First-principles data

1. InOF [Fddd], (111) slab, outermost layer half a plane of F, subsurface In, from the bulk band edges: hybrid DFT (HSE06) E_vac − E_VBM 9.30 eV
2. GeSiS4 [I-4], (110) slab, outermost layer S, subsurface SiS2, from the bulk band edges: hybrid DFT (HSE06) E_vac − E_VBM 7.57 eV
3. MgBeSn2P4 [I-4], (110) slab, outermost layer BeSnP2, subsurface P, from the bulk band edges: hybrid DFT (HSE06) E_vac − E_VBM 5.96 eV
4. La2O(CN2)2 [C2/c], (100) slab, outermost layer N, subsurface C, from the bulk band edges: DFT (r2SCAN) E_vac − E_VBM 6.73 eV
5. Sr2TiMoO6 [C2/m], (100) surface, ending in 2 O over Sr2TiMoO2, from the bulk band edges: r²SCAN+U E_vac − E_VBM 4.81 eV
6. NaHSeO4 [P2_1/c], (011) slab, outermost layer O, subsurface O and O, from the bulk band edges: DFT (r2SCAN) E_vac − E_VBM 8.20 eV
7. RbGdSe2 [R-3m], (10-11) slab, outermost layer half a plane of Rb, subsurface Se, from the bulk band edges: hybrid DFT (HSE06) E_vac − E_VBM 4.71 eV
8. Ga2TiO5 [Cmcm], (100) surface, ending in Ga2TiO5 over Ga2TiO5, from the bulk band edges: DFT (r2SCAN) E_vac − E_VBM 6.99 eV
9. K3BAs2 [C2/c], (001) slab, outermost layer K, subsurface As, from the bulk band edges: hybrid DFT (HSE06) E_vac − E_VBM 2.62 eV
10. SrCuAs [P6_3/mmc], (10-11) slab, outermost layer half a plane of Sr, subsurface Cu, from the bulk band edges: hybrid DFT (HSE06) E_vac − E_VBM 2.25 eV
11. AgCu3In4Te8 [P1], (-211) surface, ending in half a plane of Te over 2 Te, from the bulk band edges: r²SCAN+rVV10 E_vac − E_VBM 4.91 eV
12. SrZnTeO5 [C2/c], (001) slab, outermost layer half a plane of SrZnO, subsurface 2 O, from the bulk band edges: hybrid DFT (HSE06) E_vac − E_VBM 6.80 eV
13. SrBON [P2_1/c], (011) slab, outermost layer SrN, subsurface SrO, from the bulk band edges: DFT (r2SCAN) E_vac − E_VBM 3.79 eV
14. chalcopyrite BeSiAs2, (101) slab, outermost layer half a plane of As, subsurface Be, from the bulk band edges: DFT (r2SCAN) E_vac − E_VBM 4.90 eV
15. cubic BaF2 [Fm-3m], (331) surface, ending in F over Ba, from the bulk band edges: hybrid DFT (HSE06) E_vac − E_VBM 8.38 eV
16. VFe4AlSi2 [R-3m], (10-11) slab, outermost layer Fe, subsurface Si, Fe and V, from the bulk band edges: DFT (r2SCAN) E_vac − E_VBM 4.26 eV
17. wurtzite BeTe, (21-30) slab, outermost layer BeTe, subsurface BeTe, from the bulk band edges: hybrid DFT (HSE06) E_vac − E_VBM 5.51 eV
18. apatite-type Ba5Mn3O12F, (10-11) slab, outermost layer half a plane of O, subsurface Ba, half a plane of O and O, from the bulk band edges: hybrid DFT (HSE06) E_vac − E_VBM 5.53 eV
19. RbGd2CuSe4 [Cmcm], (100) slab, outermost layer RbGd2CuSe4, subsurface RbGd2CuSe4, from the bulk band edges: r²SCAN+rVV10 E_vac − E_VBM 4.48 eV
20. C18H12F4MnN2O6 [P-1], (1-10) slab, outermost layer half a plane of H, subsurface H, 2 O (out of CO2), F (out of CF), C (out of CH) and C, from the bulk band edges: hybrid DFT (HSE06) E_vac − E_VBM 6.19 eV
21. Bi3SbTe6 [R-3m], (0001) slab, outermost layer 4 Te, subsurface Bi3Sb, from the bulk band edges: hybrid DFT (HSE06) E_vac − E_VBM 5.13 eV
22. Cs3NiF7 [P4/mbm], (210) slab, outermost layer 2 F, subsurface Cs, F, Cs, Ni (out of CsNiF), F and F, from the bulk band edges: r²SCAN+U E_vac − E_VBM 6.07 eV
23. CdZnGe2As4 [I-4], (100) slab, outermost layer 2 As, subsurface CdZnGe2, from the bulk band edges: hybrid DFT (HSE06) E_vac − E_VBM 5.07 eV
24. AlTaO4 [Pbcn], (010) surface, ending in 2 O over Al, from the bulk band edges: DFT (r2SCAN) E_vac − E_VBM 7.14 eV